formula	case	functional	remark	result
Zn(C₂H₅)₂ on C₂H₅-precovered Mo(110) (3.6 C₂H₅/nm²)	periodic surface cell of 1.12 square nanometres	RPBE//rev-vdW-DF2	the same calculation in rev-vdW-DF2 missed its lab check on clean surfaces; the layer rearranges into a higher form than its reference, and a lower one may exist; an adsorbed state may be short-lived	adsorption energy E_ads (negative = bound) 0.28 eV
Si2H6 adsorbed on Ru(10-15) precovered with 1.8 acac per nm²	1.69 nm² cell, acac: acetylacetonate	r2SCAN+rVV10//rev-vdW-DF2	the same calculation in rev-vdW-DF2 missed its lab check on clean surfaces; an adsorbed state may be short-lived; only a state on top of the layer, and a chemisorbed one may have been missed; it may split as it lands	adsorption energy E_ads (negative = bound) -0.36 eV
Al(CH3)2Cl adsorbed on Al-terminated RuAl(100) precovered with 16.7 O per nm²	1.07 nm² cell	r2SCAN+rVV10//rev-vdW-DF2	the same calculation in rev-vdW-DF2 missed its lab check on clean surfaces; the surface itself rearranges; the layer rearranges into a lower form than its reference; it may split as it lands; the layer has a lower arrangement that the search missed	adsorption energy E_ads (negative = bound) -2.95 eV
H2 adsorbed on Al/Ni-terminated NiAl(110) precovered with 7.5 I per nm²	0.94 nm² cell	r2SCAN+rVV10//rev-vdW-DF2	the same calculation in rev-vdW-DF2 missed its lab check on clean surfaces	adsorption energy E_ads (negative = bound) -0.05 eV; ΔΔE_ads vs. clean surface (positive = weaker binding) -0.02 eV
H₂ adsorbed on (110)-oriented, Al/Rh-terminated RhAl after prior adsorption of 4.9 I atoms per nm²	periodic surface cell of 1.01 square nanometres	optB88-vdW//rev-vdW-DF2	the same calculation in rev-vdW-DF2 missed its lab check on clean surfaces	adsorption energy E_ads (negative = bound) -0.10 eV
N₂O adsorbed on Rh(111) precovered with hexafluoroacetylacetonate at 1.3 per nm²	1.57 nm² cell, hfac: hexafluoroacetylacetonate	r2SCAN+rVV10//rev-vdW-DF2	the same calculation in rev-vdW-DF2 missed its lab check on clean surfaces; the slab's lower magnetic state isn't used	adsorption energy E_ads (negative = bound) -0.67 eV
GeCl₄ precursor or reactant on an unpassivated monoclinic HfO₂(1̄11) surface	0.76 intact molecules per nm²	RPBE-D3//r2SCAN+rVV10	not checked against measurements; at best metastable, as a reacted form is lower in r2SCAN+rVV10	adsorption energy (negative if bound) -1.15 eV
CH₃OH on CO-precovered Ir(111) (7.8 CO/nm²)	periodic surface cell of 1.03 square nanometres	optB88-vdW//rev-vdW-DF2	the same calculation in rev-vdW-DF2 missed its lab check on clean surfaces; the layer rearranges into a higher form than its reference, and a lower one may exist	adsorption energy E_ads (negative = bound) -0.46 eV; ΔΔE_ads vs. clean surface (positive = weaker binding) 0.26 eV
RuO₄ adsorption on Ge(100)-2×1 with a single H on each atom of every dimer	0.78 intact molecules per nm²	r2SCAN+rVV10	not checked against measurements; the gap nearly closes, so it's sensitive to the cell and method; at best metastable, as a reacted form is lower in r2SCAN+rVV10	adsorption energy (negative if bound) -0.59 eV
SiH4 adsorbed on Si-terminated tetragonal MoSi2(112) precovered with 3.6 (Cp) per nm²	1.65 nm² cell	r2SCAN+rVV10//rev-vdW-DF2	the same calculation in rev-vdW-DF2 missed its lab check on clean surfaces; the search may have missed a lower arrangement of the layer	adsorption energy E_ads (negative = bound) -0.22 eV
SiH2Cl2 adsorbed on GaN(0001), with H on three in four of the top Ga atoms	coverage 0.95 per nm², intact	r2SCAN+rVV10	not checked against measurements; the slab has an unscreened polarization field; at best metastable, as a reacted form is lower in r2SCAN+rVV10; a bond of the surface opens	adsorption energy (negative if bound) -0.77 eV
WCl6 adsorbed on Si(111), with one H on each top Si atom	coverage 0.87 per nm², intact	HSE06-D3//r2SCAN+rVV10	not checked against measurements; the program warned about an electronic state; the gap nearly closes, so it's sensitive to the cell and method	adsorption energy (negative if bound) -0.60 eV